- Y4Mg (R-3m): r2SCAN plasma energy ħω_p 2.57 eV, rms Fermi velocity ⟨v_F²⟩^(1/2) 3.22 ×10⁵ m/s, electrical resistivity times electron MFP 25.4 ×10⁻¹⁶ Ω m², ħω_p,min 1.37 eV, ωp,max 2.99 eV, best-axis ρλ 19.0 ×10⁻¹⁶ Ω m²
- FePd6Au2 (C2/m): r2SCAN plasma energy ħω_p 4.27 eV, rms Fermi velocity ⟨v_F²⟩^(1/2) 4.41 ×10⁵ m/s, electrical resistivity times electron MFP 15.5 ×10⁻¹⁶ Ω m², ħω_p,min 3.97 eV, ωp,max 4.69 eV, best-axis ρλ 14.4 ×10⁻¹⁶ Ω m²
- CrPt8Ga2 (C2/m): r2SCAN plasma energy ħω_p 2.62 eV, rms Fermi velocity ⟨v_F²⟩^(1/2) 2.38 ×10⁵ m/s, electrical resistivity times electron MFP 19.2 ×10⁻¹⁶ Ω m², ħω_p,min 2.24 eV, ωp,max 2.86 eV, best-axis ρλ 16.3 ×10⁻¹⁶ Ω m²
- Zr3TaFe8 (R3m): r2SCAN plasma energy ħω_p 3.43 eV, rms Fermi velocity ⟨v_F²⟩^(1/2) 3.27 ×10⁵ m/s, electrical resistivity times electron MFP 14.4 ×10⁻¹⁶ Ω m², ħω_p,min 3.21 eV, ωp,max 3.54 eV, best-axis ρλ 13.5 ×10⁻¹⁶ Ω m²
- Ti3RhAl2N (Fd-3m): r2SCAN plasma energy ħω_p 2.14 eV, rms Fermi velocity ⟨v_F²⟩^(1/2) 2.07 ×10⁵ m/s, electrical resistivity times electron MFP 24.5 ×10⁻¹⁶ Ω m²
- LaCuAgIn (F-43m): r2SCAN plasma energy ħω_p 4.23 eV, rms Fermi velocity ⟨v_F²⟩^(1/2) 6.47 ×10⁵ m/s, electrical resistivity times electron MFP 18.5 ×10⁻¹⁶ Ω m²
- Ni5PdS8 (F-43m): r2SCAN plasma energy ħω_p 2.86 eV, rms Fermi velocity ⟨v_F²⟩^(1/2) 3.49 ×10⁵ m/s, electrical resistivity times electron MFP 22.9 ×10⁻¹⁶ Ω m², current spin polarisation P 57 %
- Au5In3 (Cmcm): r2SCAN plasma energy ħω_p 5.33 eV, rms Fermi velocity ⟨v_F²⟩^(1/2) 8.64 ×10⁵ m/s, electrical resistivity times electron MFP 16.2 ×10⁻¹⁶ Ω m², ħω_p,min 5.20 eV, ωp,max 5.54 eV, best-axis ρλ 15.8 ×10⁻¹⁶ Ω m²